Computed values

crystal, symmetry, method, result, measured
Nb2CrO3, P4/mmm, r2SCAN, density 6.74 g/cm³; energy above competing phases 107 meV/atom; cohesive energy 6.19 eV/atom; states at Fermi level 0.27 per eV per atom, -
ScTlTe2, R-3m, r2SCAN, density 6.57 g/cm³; energy above competing phases -51 meV/atom; cohesive energy 3.75 eV/atom, -
MoMn2GeC, Cmcm, r2SCAN, density 7.66 g/cm³; energy above competing phases 75 meV/atom; cohesive energy 4.81 eV/atom; states at Fermi level 0.23 per eV per atom, -
GaYSrTe4, C2/m, r2SCAN, density 4.76 g/cm³; energy above competing phases 39 meV/atom; cohesive energy 3.85 eV/atom, -
Cr5Ge3C, P63/mcm, r2SCAN, density 6.94 g/cm³; cohesive energy 4.04 eV/atom; states at Fermi level 0.595 per eV per atom, -
Ni3Co3P2S, P-62m, r2SCAN, density 7.76 g/cm³; energy above competing phases 199 meV/atom; cohesive energy 4.47 eV/atom; states at Fermi level 0.26 per eV per atom, -
BiAu2Pd5Ca2, P4/mbm, r2SCAN, density 10.40 g/cm³; energy above competing phases -7 meV/atom; cohesive energy 3.96 eV/atom; states at Fermi level 0.28 per eV per atom, -
AsSe2, P21, r²SCAN+rVV10, density 4.96 g/cm³; cohesive energy 2.92 eV/atom, -
Hf5C2, R-3m, r2SCAN, density 12.73 g/cm³; energy above competing phases 30 meV/atom; cohesive energy 7.35 eV/atom; states at Fermi level 0.46 per eV per atom, -
cobalt trifluoride, Pnma, r²SCAN+U, density 3.91 g/cm³; energy above competing phases -127 meV/atom, "CoF3 (hexagonal, R-3c): density = 3.88 g/cm³"
ZrSi6, Cmcm, r2SCAN, density 3.22 g/cm³; energy above competing phases 36 meV/atom; cohesive energy 5.06 eV/atom; states at Fermi level 0.09 per eV per atom, -
TiNbNi2, P3m1, r2SCAN, density 7.84 g/cm³; energy above competing phases 50 meV/atom; cohesive energy 5.39 eV/atom; states at Fermi level 0.82 per eV per atom, -
Li2Cu2O3, Ama2, r2SCAN, density 4.67 g/cm³; energy above competing phases 19 meV/atom; cohesive energy 4.09 eV/atom; states at Fermi level 0.23 per eV per atom, -
Fe8V4Tb, I4/mmm, r2SCAN, density 7.63 g/cm³; energy above competing phases 76 meV/atom; states at Fermi level 0.54 per eV per atom, -
SnPtIrSiSb, P4/nmm, r²SCAN+rVV10, density 11.00 g/cm³; energy above competing phases 196 meV/atom; cohesive energy 5.35 eV/atom; states at Fermi level 0.31 per eV per atom, -
SrCoMoN3, P-1, r²SCAN+rVV10, density 5.36 g/cm³; energy above competing phases 107 meV/atom; cohesive energy 5.17 eV/atom, -
FeCoSr4N4, Amm2, r2SCAN, density 4.85 g/cm³; energy above competing phases 85 meV/atom; cohesive energy 4.23 eV/atom, -
TaSnCu2Te5, P2, r²SCAN+rVV10, density 6.85 g/cm³; energy above competing phases 47 meV/atom; cohesive energy 3.87 eV/atom; states at Fermi level 0.18 per eV per atom, -
NbGe3, P-1, r2SCAN, density 7.08 g/cm³; energy above competing phases 94 meV/atom; cohesive energy 4.67 eV/atom; states at Fermi level 0.25 per eV per atom, -
WNb4Ta18CrS16, Pm, r²SCAN+rVV10, density 10.12 g/cm³; energy above competing phases 59 meV/atom; cohesive energy 6.81 eV/atom; states at Fermi level 0.22 per eV per atom, -
InCoF7, P21, r²SCAN+U+rVV10, density 4.84 g/cm³; energy above competing phases 30 meV/atom, -
CaLiSi2, Pnma, r²SCAN+rVV10, density 2.14 g/cm³; energy above competing phases -10 meV/atom; cohesive energy 3.82 eV/atom; states at Fermi level 0.25 per eV per atom, -
Al9P, Cmcm, r2SCAN, density 2.80 g/cm³; energy above competing phases 157 meV/atom; cohesive energy 3.56 eV/atom; states at Fermi level 0.35 per eV per atom, -
CsRbSc6In6N2O4F40, P-1, r2SCAN, density 3.62 g/cm³; energy above competing phases 16 meV/atom; cohesive energy 4.70 eV/atom, -
AlNiK2O4, I-4, r²SCAN+U, density 3.24 g/cm³; energy above competing phases 69 meV/atom, -
VYI5, P2/c, r²SCAN+U+rVV10, density 4.85 g/cm³; energy above competing phases 9 meV/atom, -
Re3Ti5Sr6Ba2O24, P4/mmm, r²SCAN+U, density 6.66 g/cm³; energy above competing phases 22 meV/atom; states at Fermi level 0.03 per eV per atom, -
ZrTiO4, Cmmm, r2SCAN, density 4.84 g/cm³; cohesive energy 7.08 eV/atom, "ZrTiO4 (orthorhombic, Pbcn): density = 5.15 g/cm³ (theoretical density from unit cell)"
BAsO3Se, P21, r²SCAN+rVV10, density 3.55 g/cm³; energy above competing phases 100 meV/atom; cohesive energy 4.95 eV/atom, -
Pd2SeS, I4/mmm, r²SCAN+rVV10, density 7.27 g/cm³; energy above competing phases 132 meV/atom; cohesive energy 3.96 eV/atom; states at Fermi level 0.56 per eV per atom, -
GaZn4Mn4, I4/mmm, r2SCAN, density 7.18 g/cm³; energy above competing phases 23 meV/atom; cohesive energy 2.52 eV/atom; states at Fermi level 0.43 per eV per atom, -
CoGaGe2, P-3m1, r2SCAN, density 7.19 g/cm³; energy above competing phases 66 meV/atom; cohesive energy 3.87 eV/atom; states at Fermi level 0.29 per eV per atom, -